Relaxed structures from a DFT study of interstitial C at the coherent twin boundary on (111) in Au (Fm-3m)

They can include metastable forms, forms that only their symmetry keeps from distorting, and reference structures, such as a clean host or a free molecule. Many lattices were held, and may come from another functional. Learned potentials proposed many of the starting structures, and made any amorphous part.

A periodic cell with the fault and a point defect at one site (168 Au and 1 C atoms), relaxed in r2SCAN:
169
Lattice="8.7537 -5.054 0 0 10.108 0 0 0 33.4169" pbc="T T T"
Au 5.837 -3.368 2.351
Au 1.46 -0.842 2.351
Au 4.378 -0.84 2.35
Au 7.294 -0.842 2.35
Au 0.001 1.686 2.351
Au 2.919 1.686 2.351
Au 5.837 1.685 2.35
Au 1.461 4.212 2.35
Au 4.377 4.214 2.35
Au 7.295 4.212 2.351
Au 0.001 6.74 2.351
Au 2.918 6.739 2.35
Au 7.295 -4.21 4.725
Au 2.919 -1.684 4.726
Au 5.835 -1.683 4.727
Au 1.46 0.844 4.725
Au 4.378 0.844 4.727
Au 7.296 0.842 4.727
Au 0.001 3.371 4.726
Au 2.92 3.371 4.727
Au 5.836 3.37 4.726
Au 1.459 5.896 4.727
Au 4.377 5.898 4.727
Au 0.001 8.424 4.725
Au 4.377 -2.525 7.117
Au 7.296 -2.527 7.112
Au 0.001 0.001 7.111
Au 2.918 0.001 7.112
Au 5.837 0.001 7.114
Au 1.46 2.527 7.112
Au 4.378 2.529 7.117
Au 7.296 2.529 7.112
Au 0.001 5.054 7.117
Au 2.919 5.055 7.114
Au 5.837 5.055 7.112
Au 1.459 7.583 7.112
Au 7.296 -4.211 9.499
Au 2.918 -1.683 9.501
Au 5.838 -1.683 9.5
Au 1.46 0.843 9.499
Au 4.377 0.842 9.5
Au 7.294 0.845 9.5
Au 0.001 3.37 9.501
Au 2.917 3.371 9.5
Au 5.837 3.371 9.501
Au 1.461 5.899 9.5
Au 4.378 5.896 9.5
Au 0.001 8.424 9.499
Au 5.837 -3.368 11.874
Au 1.463 -0.843 11.873
Au 4.382 -0.845 11.876
Au 7.296 -0.836 11.876
Au 0.001 1.69 11.873
Au 2.919 1.686 11.874
Au 5.831 1.683 11.876
Au 1.459 4.218 11.876
Au 4.373 4.209 11.876
Au 7.292 4.211 11.873
Au 0.001 6.74 11.874
Au 2.924 6.737 11.876
Au 7.288 -2.512 14.247
Au 0.001 0.001 14.232
Au 2.934 0.001 14.247
Au 1.467 2.542 14.247
Au 7.287 2.515 14.247
Au 5.821 5.054 14.247
Au 1.468 7.569 14.247
Au 4.373 -2.523 14.262
Au 5.837 0.001 14.261
Au 4.382 2.531 14.262
Au 0.001 5.05 14.262
Au 2.919 5.055 14.261
Au 7.223 -4.168 16.593
Au 1.533 0.885 16.593
Au 0.001 8.34 16.593
Au 2.931 -1.691 16.66
Au 5.822 -1.669 16.661
Au 4.397 0.849 16.661
Au 7.29 0.823 16.661
Au 0.001 3.384 16.66
Au 2.933 3.385 16.661
Au 5.824 3.363 16.66
Au 1.465 5.877 16.661
Au 4.358 5.903 16.661
C 0.001 0.001 17.87
Au 5.824 -3.361 19.077
Au 1.533 -0.884 19.145
Au 4.397 -0.847 19.077
Au 7.29 -0.821 19.077
Au 2.931 1.693 19.077
Au 5.822 1.671 19.077
Au 0.001 1.771 19.145
Au 1.465 4.233 19.077
Au 4.358 4.207 19.077
Au 7.222 4.17 19.145
Au 0.001 6.726 19.077
Au 2.933 6.725 19.077
Au 4.382 -2.529 21.476
Au 7.287 -2.513 21.49
Au 0.001 0.001 21.506
Au 2.934 0.002 21.49
Au 5.837 0.001 21.478
Au 1.468 2.541 21.49
Au 4.373 2.525 21.476
Au 7.288 2.514 21.49
Au 0.001 5.06 21.476
Au 2.919 5.055 21.478
Au 5.821 5.056 21.49
Au 1.467 7.568 21.49
Au 7.292 -4.209 23.876
Au 2.92 -1.684 23.875
Au 5.833 -1.681 23.873
Au 1.463 0.845 23.876
Au 4.381 0.846 23.873
Au 7.295 0.839 23.873
Au 0.001 3.372 23.875
Au 2.922 3.373 23.873
Au 5.835 3.37 23.875
Au 1.46 5.893 23.873
Au 4.374 5.9 23.873
Au 0.001 8.42 23.876
Au 4.379 -2.527 26.265
Au 7.296 -2.525 26.26
Au 0.001 0.001 26.261
Au 2.919 0.001 26.26
Au 5.837 0.001 26.264
Au 1.46 2.529 26.26
Au 4.376 2.527 26.265
Au 7.295 2.528 26.26
Au 0.001 5.057 26.265
Au 2.919 5.055 26.264
Au 5.836 5.055 26.26
Au 1.46 7.582 26.26
Au 5.839 -3.37 28.639
Au 1.46 -0.842 28.637
Au 4.377 -0.841 28.639
Au 7.295 -0.842 28.639
Au 0.001 1.687 28.637
Au 2.916 1.684 28.639
Au 5.837 1.686 28.639
Au 1.46 4.212 28.639
Au 4.378 4.213 28.639
Au 7.295 4.212 28.637
Au 0.001 6.742 28.639
Au 2.918 6.74 28.639
Au 7.296 -4.211 31.015
Au 2.918 -1.683 31.016
Au 5.836 -1.684 31.015
Au 1.459 0.843 31.015
Au 4.378 0.844 31.015
Au 7.296 0.843 31.015
Au 0.001 3.37 31.016
Au 2.919 3.37 31.015
Au 5.837 3.371 31.016
Au 1.459 5.897 31.015
Au 4.378 5.898 31.015
Au 0.001 8.425 31.015
Au 4.378 -2.526 33.393
Au 7.296 -2.527 33.39
Au 0.001 0.001 33.394
Au 2.918 0.001 33.39
Au 5.837 0.001 33.389
Au 1.459 2.527 33.39
Au 4.378 2.528 33.393
Au 7.296 2.529 33.39
Au 0.001 5.055 33.393
Au 2.919 5.055 33.389
Au 5.837 5.055 33.39
Au 1.459 7.583 33.39
